Ho$_6$O$_{12}$Os (R$\bar{3}$, No. 148)
functional: r2SCAN
minimum Os–O interatomic distance: 1.94 angstrom
minimum Ho–O interatomic distance: 2.17 angstrom

Y8IrIn3 (P63mc)
functional: r2SCAN
minimum Y–Ir interatomic distance: 2.79 angstrom
minimum Y–In interatomic distance: 3.08 angstrom